DFT results

formula & symmetry & functional & result \\
\hline
manganese iron boride (MnFeB2) & Amm2 & r2SCAN meta-GGA & equilibrium crystal shape (ECS) elongation 1.08; ECS flatness 1.02; dominant facet family's share of the equilibrium crystal shape (ECS) area 62 %; ⟨γ⟩_Wulff 2.449 J m⁻²; E_f of a 5 nm nanoparticle -0.220 eV/atom; sphericity Ψ of the equilibrium particle shape 0.91 \\
ZrWTc2 intermetallic & Fm-3m & r2SCAN meta-GGA & density 12.10 g cm⁻³; energy relative to the most stable decomposition products -39 meV/atom; cohesive energy per atom 6.85 eV/atom; DOS at the Fermi level 0.28 per eV per atom \\